DFT results

Formula	Method	Remark	Result
reaction Ru(CH3)Cp(CO)2* + O* → Ru(CH3)(CO)2* + cyclo[CH(O)CHCHCHCH]* on Ru(0001)	harmonic transition-state theory on RPBE//rev-vdW-DF2	only an estimate, as no saddle converged	log10(k$_f$/s⁻¹) at 200 °C, per site at unit coverages -5.9; log10(k$_f$/s⁻¹) at 300 °C, per site at unit coverages -2.5; log10(k$_f$/s⁻¹) at 400 °C, per site at unit coverages -0.1; lg(k$_{rev}$/s⁻¹) at 300 °C, site-normalised, unit coverages 1.6
fragmentation of surface-bound Sc(cyclo[C(CH$_2$)CHCHCHCH]) into Sc and cyclo[C(CH$_2$)CHCHCHCH] adsorbates on the (111) face of Al$_3$Sc (Al/Sc-terminated)	harmonic transition-state theory on RPBE//rev-vdW-DF2	a much lower path may exist; DFT didn't follow the whole path	log10(k$_f$/s⁻¹) at 200 °C -10.5; log10(k$_f$/s⁻¹) at 300 °C -6.3; log10(k$_f$/s⁻¹) at 400 °C -3.4; lg(k$_{rev}$/s⁻¹) at 300 °C, site-normalised, unit coverages 6.2
step in which adsorbed MoF$_5$ and adsorbed Al react to give adsorbed MoF$_4$ and adsorbed AlF on Mo(110)	harmonic transition-state theory on r²SCAN+rVV10//rev-vdW-DF2	the same calculation in rev-vdW-DF2 missed its lab check on barriers; only an estimate, as no saddle converged	log10(k$_f$/s⁻¹) at 200 °C, per site at unit coverages 7.1; log10(k$_f$/s⁻¹) at 300 °C, per site at unit coverages 8.0; log10(k$_f$/s⁻¹) at 400 °C, per site at unit coverages 8.7; lg(k$_{rev}$/s⁻¹) at 300 °C, site-normalised, unit coverages -3.4
ring-opening reaction of cyclo[CCHCHCHCH]* to adsorbed CHCHCHCHC over Rh(111)	harmonic transition-state theory on rev-vdW-DF2	this method missed its lab check on barriers	log10(k$_f$/s⁻¹) at 200 °C 4.3; log10(k$_f$/s⁻¹) at 300 °C 5.8; log10(k$_f$/s⁻¹) at 400 °C 6.9; log10 k$_r$ (s⁻¹) for the reverse reaction at 300 °C 0.9